Calculated properties

At the HISS + one-dimensional multiphonon theory with HSE06 coupling level, Pd on Hf's site in monoclinic HfO2 (P21/c) (net spin 0 μB at charge 0 and 1 μB at charge -1) (remark: the host also self-traps holes; other routes probably dominate; depends on where the coupling is taken; such values missed their lab check badly, and real capture can be far faster) shows a direct multiphonon capture cross-section at 300 K (hole capture at charge -1) of 1.2e-20 cm². According to HSE06-D3(BJ)//r2SCAN+rVV10, the reaction GaCH3(g) → GaCH3* (adsorption of a growth species) on clean Si(001)-2×1, with its top layer of Ge (in-plane supercell area of 2.36 nm²) (remark: not checked against measurements) has an adsorption energy (negative if bound) of -2.23 eV. According to r2SCAN-D4//ωB97X-D3(BJ), the CF₃CCF₂ + F⁻ channel of DEA to gaseous C₃F₆ (parent molecule: hexafluoropropene) (remark: not checked against measurements) has a thermochemical threshold energy at 0 K of 1.67 eV. At the r²SCAN level, Ge on C's site next to O on C's site in C (Fd-3m) (charge 0) (remark: such values missed their lab check) shows an initial-state C 1s binding-energy shift from the perfect crystal (mean over 2 atoms 1.9 Å from the defect's centre) of 1.90 eV, an initial-state C 1s binding-energy shift from the perfect crystal (one atom 2.0 Å from the defect's centre) of -2.12 eV, an initial-state C 1s binding-energy shift from the perfect crystal (one atom 2.1 Å from the defect's centre) of -1.16 eV, an initial-state C 1s binding-energy shift from the perfect crystal (mean over 2 atoms 2.4 Å from the defect's centre) of -1.04 eV, an initial-state C 1s binding-energy shift from the perfect crystal (mean over 2 atoms 2.5 Å from the defect's centre) of 0.12 eV and an initial-state C 1s binding-energy shift from the perfect crystal (mean over 2 atoms 2.6 Å from the defect's centre) of 0.56 eV. At the r2SCAN+rVV10 level, ferroelectric orthorhombic (Pca2_1) Hf₀.₅Zr₀.₅O₂(001) sandwiched between short-circuited Si-terminated MoSi₂(001) electrodes (8 cation planes thick, ordered alloy, tetragonal MoSi2 strained to fit the film, abrupt single-domain model, polarization counted from cubic fluorite, polarized from bottom to top, with one O moved from the film's outermost layer into the electrode at the bottom interface, one per 53 Å², neutral cell, planes counted from the interface that the polarization points away from) (remark: not checked against measurements) shows a mean cation Bader charge in cation plane 1 of 2.51 e, a mean cation Bader charge in cation plane 2 of 2.67 e, a mean cation Bader charge in cation plane 3 of 2.67 e, a mean cation Bader charge in cation plane 4 of 2.67 e, a mean cation Bader charge in cation plane 5 of 2.67 e and a mean cation Bader charge in cation plane 6 of 2.67 e. At the HSE06 on r2SCAN geometries level, a Ga atom (neighbours O at 1.84, 1.84, 1.86 and 1.90 Å; nearest metal Ga at 3.16 Å; 4.13 Å from the defect) at an O vacancy (charge +1; the missing O was bonded to 4 Ga; nearest metals Ga at 1.7 Å, Ga at 2.1 Å, Ga at 2.2 Å, Ga at 2.3 Å and Ga at 3.3 Å) in amorphous Ga2O3 (remark: a learned potential made the glass; this form is never the stable one in HSE06) shows a net s spin on the atom (in its PAW sphere) of 0.005 electrons, a net p spin on the atom (in its PAW sphere) of 0.005 electrons and a net d spin on the atom (in its PAW sphere) of 0.001 electrons. According to r2SCAN+rVV10//rev-vdW-DF2, Pt(MeCp)(CH3)3 adsorbed on Si-terminated PtSi(011) (axes b < a < c) precovered with 3.8 N(CH3)2 per nm² (in-plane cell area 1.58 nm²) (remark: the same calculation in rev-vdW-DF2 missed its lab check on clean surfaces) has an adsorption energy (negative if bound) of -0.60 eV. At the PBEsol level, Li/P co-substituted wurtzite GaN with cation-site fractions of 4.17% Li and 4.17% P (unstressed, disorder represented by a single Ga₄₄Li₂P₂N₄₈ quasirandom cell) (remark: the same calculation in r2SCAN+rVV10 missed its lab check) shows an optical permittivity perpendicular to c of 5.80 and an optical permittivity along c of 5.99.